monoclinic InAl₂GaSb₃As (Pm), (001)-plane biaxial strain: +1% by SevenNet-l3i5 (machine-learned potential) => strain energy 1.369 meV per atom, average in-plane stress (σxx + σyy)/2 (tensile > 0) 0.722 GPa
L21 Ni₂CuSn, uniaxially strained by +2% along [110] by PET-OMat-S (machine-learned potential) => strain energy -0.574 meV per atom, uniaxial stress (tension positive) -0.335 GPa